DFT results

PBEsol predicts that CsInF₂Cl₂ [P4/mmm] has an elastic stiffness coefficient c13 of 21.29 GPa, an elastic stiffness coefficient c33 of 51.59 GPa, an elastic stiffness coefficient c44 of 14.52 GPa, a median optical transition energy E_med of 9.828 eV, a Poisson's ratio (Voigt–Reuss–Hill average) of 0.282 and a longitudinal acoustic velocity (polycrystalline average) of 4.100 km s⁻¹.

PBEsol predicts that CuPd₃Ni₄ [R3̄m] has an elastic stiffness coefficient c13 of 127.8 GPa, an elastic stiffness coefficient c33 of 363.7 GPa, an elastic stiffness coefficient c44 of 76.50 GPa, a maximum zone-centre phonon frequency ω_max of the modelled cell of 309.9 cm-1, a highest spin magnetic moment among all atomic sites of 0.743 μB and a mixing energy relative to PdNi and CuNi in the R3̄m structure of 1.074 meV atom⁻¹.

HSE06 gives RbZnLuBr₆ [P312] an elastic stiffness coefficient c13 of 8.84 GPa, an elastic stiffness coefficient c33 of 13.19 GPa, an elastic stiffness coefficient c44 of 4.86 GPa, a Poisson's ratio (Voigt–Reuss–Hill average) of 0.320, a longitudinal acoustic velocity (polycrystalline average) of 2.288 km s⁻¹ and a shear sound speed (polycrystalline) of 1.177 km s⁻¹.

PBEsol gives ordered Nb₀.₂₅Ta₀.₇₅ [P4/mmm] an elastic stiffness coefficient c13 of 161.4 GPa, an elastic stiffness coefficient c33 of 280.0 GPa, an elastic stiffness coefficient c44 of 61.57 GPa, a Poisson's ratio (Voigt–Reuss–Hill average) of 0.364, a longitudinal acoustic velocity (polycrystalline average) of 4.343 km s⁻¹ and a shear sound speed (polycrystalline) of 2.005 km s⁻¹.